Simulation summary

formula; case; theory; result
gaseous tBuOH⁺; doublet, cation of: tert-butanol; ωB97X-D3(BJ); "least positive Hirshfeld charge on one CH3 group 0.17 e; most positive Hirshfeld charge on one CH3 group 0.32 e; Hirshfeld charge on the C atom that bears no H 0.14 e; Hirshfeld charge on the OH group 0.20 e; lowest Hirshfeld spin population on one CH3 group 0.06; highest Hirshfeld spin population on one CH3 group 0.41"
gaseous CH2=CMeCOOMe⁺; doublet, cation of: methyl methacrylate; ωB97X-D3(BJ); "least positive Hirshfeld charge on one CH3 group 0.22 e; most positive Hirshfeld charge on one CH3 group 0.28 e; least positive Hirshfeld charge on one O atom -0.12 e; most positive Hirshfeld charge on one O atom -0.07 e; least positive Hirshfeld charge on one C atom that bears no H 0.11 e; most positive Hirshfeld charge on one C atom that bears no H 0.25 e"
gaseous NHiPr; name: isopropylaminyl radical; ωB97X-D3(BJ); "least positive Hirshfeld charge on one CH3 group 0.02 e; most positive Hirshfeld charge on one CH3 group 0.03 e; Hirshfeld charge on the CH group 0.02 e; Hirshfeld charge on the NH group -0.06 e; lowest Hirshfeld spin population on one CH3 group 0.01; highest Hirshfeld spin population on one CH3 group 0.05"
gaseous Hdmap; name: 1-dimethylamino-2-propanol; ωB97X-D3(BJ); "least positive Hirshfeld charge on one CH3 group 0.02 e; most positive Hirshfeld charge on one CH3 group 0.07 e; Hirshfeld charge on the CH group 0.05 e; Hirshfeld charge on the OH group -0.12 e; Hirshfeld charge on the CH2 group 0.05 e; Hirshfeld charge on the N atom -0.14 e"